PBE run on Cs2TiPAs (Immm) finished: D(E) averaged from about 0.2 eV below to about 0.2 eV above EF = 0.457 states/eV per atom, electron spin polarization in an energy window around EF = -6.52 %, max. atomic spin moment ms = 0.622 Bohr magnetons
PBEsol run on LaRhGe3 (I4mm, No. 107), +2.4% biaxial strain parallel to (110), zero out-of-plane strain finished: D(E) averaged from about 0.2 eV below to about 0.2 eV above EF = 0.326 states/eV per atom, E_strain = 16.33 meV per atom, mean biaxial stress (tension positive) = 5.293 GPa
PW91 run on Pd (Fm-3m), -3% biaxial strain in the (001) plane, other dimensions held finished: D(E) averaged from about 0.2 eV below to about 0.2 eV above EF = 2.054 states/eV per atom, average vF = 2.947 10⁵ m/s, E_strain = 34.14 meV per atom, mean biaxial stress (tension positive) = -13.24 GPa
r2SCAN run on NbReS4 (P-6m2, No. 187) finished: D(E) averaged from about 0.2 eV below to about 0.2 eV above EF = 0.726 states/eV per atom
LDA run on AuAlO2 (I4mm, No. 107), at 8 gigapascals finished: D(E) averaged from about 0.2 eV below to about 0.2 eV above EF = 0.403 states/eV per atom, average vF = 2.952 10⁵ m/s
PBEsol run on In2B3As2Sb3 (Cm, No. 8) finished: D(E) averaged from about 0.2 eV below to about 0.2 eV above EF = 0.364 states/eV per atom
PBEsol run on TiSi2C3 (P3m1, No. 156) finished: D(E) averaged from about 0.2 eV below to about 0.2 eV above EF = 0.342 states/eV per atom
PBEsol run on CaMgGe2Si2 (R3m, No. 160), uniaxially strained by -3% along [1-100] finished: D(E) averaged from about 0.2 eV below to about 0.2 eV above EF = 0.217 states/eV per atom, E_strain = 5.982 meV per atom, σ (uniaxial, tension positive) = -3.000 GPa
PBEsol run on ordered W0.8Mo0.2C (Cm, No. 8), uniaxially strained by -1% along [010] finished: D(E) averaged from about 0.2 eV below to about 0.2 eV above EF = 0.160 states/eV per atom, E_strain = 2.396 meV per atom, σ (uniaxial, tension positive) = -6.794 GPa
r2SCAN+rVV10 run on L12 TiNi3 (Pm-3m) (remark: doubtful: the average over energy may be far from the value at the Fermi level itself, and can even change the other way) finished: D(E) averaged from about 0.2 eV below to about 0.2 eV above EF = 0.395 states/eV per atom, average vF = 2.171 10⁵ m/s
WC run on HgSnSeTe (R3m, No. 160) finished: D(E) averaged from about 0.2 eV below to about 0.2 eV above EF = 0.400 states/eV per atom
PBEsol run on palladium disulfide (P-3m1, No. 164) finished: D(E) averaged from about 0.2 eV below to about 0.2 eV above EF = 0.318 states/eV per atom, average vF = 4.276 10⁵ m/s
PBE run on W6Ag (Fmmm, No. 69) finished: D(E) averaged from about 0.2 eV below to about 0.2 eV above EF = 0.531 states/eV per atom
PBE run on NiCu4Zn5 (P4/mmm, No. 123), biaxially strained by -1.6% in the (001) plane finished: D(E) averaged from about 0.2 eV below to about 0.2 eV above EF = 0.329 states/eV per atom, mean biaxial stress (tension positive) = -0.315 GPa
PBE run on Zr4TaC5 (I4/mmm), -0.8% uniaxial strain along [100] finished: D(E) averaged from about 0.2 eV below to about 0.2 eV above EF = 0.198 states/eV per atom
vdW-DF2 run on HfAuGe (I4/mmm, No. 139), with the lattice vectors of HfCuGe finished: D(E) averaged from about 0.2 eV below to about 0.2 eV above EF = 0.252 states/eV per atom
PBEsol+SOC run on orthorhombic NiGe (Pnma), +1.12% shear strain between [001] and [010] (remark: doubtful: the k-mesh, or the interpolation on it, may be too coarse) finished: D(E) averaged from about 0.2 eV below to about 0.2 eV above EF = 0.303 states/eV per atom
PBEsol run on niobium(IV) telluride, ultrathin sheet, with the lattice vectors of MoTe2 finished: D(E) averaged from about 0.2 eV below to about 0.2 eV above EF = 1.227 states/eV per atom
GFN1-xTB (tight binding) run on GeSi6C (Pm, No. 6), uniaxially strained by +1.6% along [010] finished: D(E) averaged from about 0.2 eV below to about 0.2 eV above EF = 0.052 states/eV per atom, E_strain = 1.737 meV per atom, σ (uniaxial, tension positive) = 1.993 GPa
PBEsol run on Cd3In (Immm, No. 71), uniaxially strained by +1.6% along [100], zero transverse strain finished: D(E) averaged from about 0.2 eV below to about 0.2 eV above EF = 0.335 states/eV per atom, average vF = 11.95 10⁵ m/s, σ (uniaxial, tension positive) = 1.780 GPa
RPBE run on gallium monoarsenide, ultrathin sheet (remark: doubtful) finished: D(E) averaged from about 0.2 eV below to about 0.2 eV above EF = 0.099 states/eV per atom
PBEsol run on WMn (Cmm2) finished: D(E) averaged from about 0.2 eV below to about 0.2 eV above EF = 1.022 states/eV per atom, electron spin polarization in an energy window around EF = 44.60 %, max. atomic spin moment ms = 1.491 Bohr magnetons
LAK run on RuNi (R-3m, No. 166), biaxially strained by +3% in the (0001) plane finished: D(E) averaged from about 0.2 eV below to about 0.2 eV above EF = 1.234 states/eV per atom, average vF = 4.086 10⁵ m/s, E_strain = 33.94 meV per atom, mean biaxial stress (tension positive) = 12.85 GPa
r2SCAN run on CdSn3O4 (Pmm2, No. 25) (remark: doubtful) finished: D(E) averaged from about 0.2 eV below to about 0.2 eV above EF = 0.044 states/eV per atom
LDA run on WTaC2 (P4/mmm) finished: D(E) averaged from about 0.2 eV below to about 0.2 eV above EF = 0.388 states/eV per atom, average vF = 8.474 10⁵ m/s
LDA run on TiIrO4 (Cmmm, No. 65) finished: D(E) averaged from about 0.2 eV below to about 0.2 eV above EF = 0.348 states/eV per atom
PBE run on tantalum monoarsenide (Fm-3m, No. 225) finished: D(E) averaged from about 0.2 eV below to about 0.2 eV above EF = 0.829 states/eV per atom, energy difference ΔE with respect to the I41md phase = 567.9 meV per atom
LDA+SOC run on Hf2RuNi (P4/mmm, No. 123), biaxially strained by +1% in the (001) plane finished: D(E) averaged from about 0.2 eV below to about 0.2 eV above EF = 0.716 states/eV per atom
RPBE run on ordered In0.5Al0.5As (Amm2, No. 38) finished: D(E) averaged from about 0.2 eV below to about 0.2 eV above EF = 0.572 states/eV per atom, average vF = 6.024 10⁵ m/s
PBEsol run on ordered PtGe0.5Si0.5 (Pmma, No. 51), biaxially strained by +2% in the (001) plane finished: D(E) averaged from about 0.2 eV below to about 0.2 eV above EF = 0.172 states/eV per atom, mean biaxial stress (tension positive) = 4.943 GPa
PBE run on KScNb2O6 (P4/mmm, No. 123) finished: D(E) averaged from about 0.2 eV below to about 0.2 eV above EF = 0.510 states/eV per atom
LDA run on SnZrSe2Te2, sheet, +2.4% biaxial strain in its plane (remark: doubtful) finished: D(E) averaged from about 0.2 eV below to about 0.2 eV above EF = 0.274 states/eV per atom